DFT results

Task: estimate the r²SCAN-L result for PdCu₂Sn₄ [R-3m, No. 166].
Answer: mean density of states in a window of roughly ±0.2 eV centred on E_F 0.372 states/eV per atom

Q: What does DFT-HSE06 give for NbP₂ (niobium diphosphide) [P6/mmm, No. 191]?
A: The mean density of states in a window of roughly ±0.2 eV centred on E_F is 0.527 states/eV per atom and the average Fermi velocity is 7.995 10⁵ m/s.

Task: estimate the DFT-HSE06 result for Ru₂CoPt₄Ti [P4/mmm, No. 123] (remark: not the ground state).
Answer: mean density of states in a window of roughly ±0.2 eV centred on E_F 0.372 states/eV per atom, spin polarisation of the electronic states near the Fermi level -7.97 % and largest on-site spin moment 2.560 μB

Q: What does DFT-r2SCAN give for LaPt₃B [P4mm, No. 99]?
A: The mean density of states in a window of roughly ±0.2 eV centred on E_F is 0.125 states/eV per atom, the Hill shear modulus is 64.45 GPa, the Hill-averaged Young's modulus is 172.3 GPa, the single-crystal elastic constant C11 is 249.6 GPa, the single-crystal elastic constant C12 is 150.8 GPa and the single-crystal elastic constant C13 is 131.6 GPa.

Task: estimate the SCAN result for 3R-tantalum diselenide.
Answer: mean density of states in a window of roughly ±0.2 eV centred on E_F 0.768 states/eV per atom and average Fermi velocity 2.739 10⁵ m/s

Q: What does LDA (VWN) give for CsBe4Sb3 [P4/mmm] (on the lattice of CsBe4As3)?
A: The mean density of states in a window of roughly ±0.2 eV centred on E_F is 0.074 states/eV per atom.

Task: estimate the DFT-PBEsol result for MoRu₂Ni [P4/mmm, No. 123] (+0.8% [100] uniaxial strain).
Answer: mean density of states in a window of roughly ±0.2 eV centred on E_F 0.695 states/eV per atom, average Fermi velocity 4.446 10⁵ m/s, strain-induced change in total energy 0.797 meV per atom and axial stress under uniaxial loading (tensile positive) 2.624 GPa

Q: What does optPBE-vdW give for Ir₅Ag [P4/mmm, No. 123]?
A: The mean density of states in a window of roughly ±0.2 eV centred on E_F is 0.984 states/eV per atom, the Hill shear modulus is 128.0 GPa, the Hill-averaged Young's modulus is 328.4 GPa, the single-crystal elastic constant C11 is 507.1 GPa, the single-crystal elastic constant C12 is 131.1 GPa and the single-crystal elastic constant C13 is 167.8 GPa.

Task: estimate the DFT-r2SCAN result for Cu5Zn4In [P4/mmm] (-1.6% uniaxial strain along [110]).
Answer: mean density of states in a window of roughly ±0.2 eV centred on E_F 0.217 states/eV per atom, strain-induced change in total energy 1.463 meV per atom and axial stress under uniaxial loading (tensile positive) -2.224 GPa

Task: estimate the HSE12s result for Rh₃Ni₅ [I-4m2, No. 119] (remark: doubtful: the cell isn't fully relaxed).
Answer: mean density of states in a window of roughly ±0.2 eV centred on E_F 0.317 states/eV per atom, spin polarisation of the electronic states near the Fermi level -56.49 % and largest on-site spin moment 1.381 μB

Q: What does DFT (LDA) give for L12 YAl3 [Pm-3m]?
A: The mean density of states in a window of roughly ±0.2 eV centred on E_F is 0.295 states/eV per atom and the average Fermi velocity is 8.291 10⁵ m/s.

Task: estimate the revTPSS result for Nb2SSeTe2 [P3m1].
Answer: mean density of states in a window of roughly ±0.2 eV centred on E_F 0.913 states/eV per atom

Task: estimate the DFT-HSE06 result for Na2TiN2 [P-3m1].
Answer: mean density of states in a window of roughly ±0.2 eV centred on E_F 0.151 states/eV per atom

Q: What does MGGAC give for Li₈Ag [I4/mmm, No. 139]?
A: The mean density of states in a window of roughly ±0.2 eV centred on E_F is 0.409 states/eV per atom.

Q: What does WC give for Ti3Co2Cu2 [I4/mmm] (at 12 GPa)?
A: The mean density of states in a window of roughly ±0.2 eV centred on E_F is 0.799 states/eV per atom and the largest on-site spin moment is 0.021 μB.

Q: What does DFT-PBEsol give for Y₂Hf₂Ir₃ [R-3m, No. 166]?
A: The mean density of states in a window of roughly ±0.2 eV centred on E_F is 0.399 states/eV per atom.

Q: What does DFT (LDA) give for TiNiCo2 [P4/mmm]?
A: The mean density of states in a window of roughly ±0.2 eV centred on E_F is 1.183 states/eV per atom, the average Fermi velocity is 2.170 10⁵ m/s, the spin polarisation of the electronic states near the Fermi level is -16.50 % and the largest on-site spin moment is 0.625 μB.

Q: What does DFT-r2SCAN give for V₃NbMn₂ [P4/mmm, No. 123]?
A: The mean density of states in a window of roughly ±0.2 eV centred on E_F is 0.661 states/eV per atom, the Hill shear modulus is 72.63 GPa, the Hill-averaged Young's modulus is 196.3 GPa, the single-crystal elastic constant C11 is 401.0 GPa, the single-crystal elastic constant C12 is 122.0 GPa and the single-crystal elastic constant C13 is 175.1 GPa.

Task: estimate the DFT (LDA) result for MnFe₂Si [Fm-3m, No. 225] (-2% (001) biaxial strain).
Answer: mean density of states in a window of roughly ±0.2 eV centred on E_F 0.870 states/eV per atom, average Fermi velocity 1.446 10⁵ m/s, spin polarisation of the electronic states near the Fermi level 92.12 %, largest on-site spin moment 2.243 μB, E_MAE (easy axis > 0) 0.003 meV per atom and K_MCA (> 0 for an easy axis) 0.051 MJ/m³

Task: estimate the optPBE-vdW result for Ca2CrO4 [I4/mmm] (+3% shear strain between [110] and [001]).
Answer: mean density of states in a window of roughly ±0.2 eV centred on E_F 0.371 states/eV per atom, spin polarisation of the electronic states near the Fermi level 90.83 %, largest on-site spin moment 1.783 μB, strain-induced change in total energy 2.815 meV per atom and σ_shear 2.519 GPa

Task: estimate the WC result for Ti₂FePtCo₂Al₂ [P-4m2, No. 115].
Answer: mean density of states in a window of roughly ±0.2 eV centred on E_F 0.496 states/eV per atom, spin polarisation of the electronic states near the Fermi level 34.53 % and largest on-site spin moment 0.832 μB

Q: What does rev-vdW-DF2 give for CrO2 [R3m] (on the lattice of MoO2)?
A: The mean density of states in a window of roughly ±0.2 eV centred on E_F is 0.324 states/eV per atom, the average Fermi velocity is 2.228 10⁵ m/s, the single-crystal elastic constant C33 is 17.35 GPa and the isotropic Poisson ratio (VRH) is 0.098.

Q: What does DFT-r2SCAN give for Pd₃Au₂Ga₂ [C2/m, No. 12]?
A: The mean density of states in a window of roughly ±0.2 eV centred on E_F is 0.357 states/eV per atom.

Q: What does DFT-PBEsol give for AgPt₇ [R-3m, No. 166] (at p = 2.5 GPa)?
A: The mean density of states in a window of roughly ±0.2 eV centred on E_F is 1.526 states/eV per atom.

Q: What does MS1 give for LaNiRhSn₂ [P4/nmm, No. 129] (-3% (001) biaxial strain) (remark: doubtful)?
A: The mean density of states in a window of roughly ±0.2 eV centred on E_F is 0.460 states/eV per atom.

Task: estimate the DFT-PBEsol result for Sr₂FeIr₄Ge₃ [P-4m2, No. 115].
Answer: mean density of states in a window of roughly ±0.2 eV centred on E_F 0.590 states/eV per atom, spin polarisation of the electronic states near the Fermi level -32.16 % and largest on-site spin moment 2.751 μB

Q: What does DFT (LDA) give for AlB₄NP₄ [R3m, No. 160] (at p = 5 GPa)?
A: The mean density of states in a window of roughly ±0.2 eV centred on E_F is 0.206 states/eV per atom.

Task: estimate the vdW-DF-cx result for Mg2ScAs2 [P-3m1] (-1% biaxial strain in the (10-10) plane).
Answer: mean density of states in a window of roughly ±0.2 eV centred on E_F 0.446 states/eV per atom

Q: What does MS1 give for Co2RhNi2Al5 [Amm2]?
A: The mean density of states in a window of roughly ±0.2 eV centred on E_F is 0.484 states/eV per atom.

Task: estimate the vdW-DF-cx result for ScHf₃C₂S₂ [P3m1, No. 156].
Answer: mean density of states in a window of roughly ±0.2 eV centred on E_F 0.325 states/eV per atom

Task: estimate the DFT-PBEsol result for a free-standing 2D crystal of TaTiS₂Se₂.
Answer: mean density of states in a window of roughly ±0.2 eV centred on E_F 0.744 states/eV per atom, spin polarisation of the electronic states near the Fermi level 7.30 % and largest on-site spin moment 0.132 μB

Task: estimate the rSCAN result for HfWCSi [R3m] (at 20 GPa) (remark: doubtful: the average over energy may be far from the value at the Fermi level itself, and can even change the other way).
Answer: mean density of states in a window of roughly ±0.2 eV centred on E_F 0.270 states/eV per atom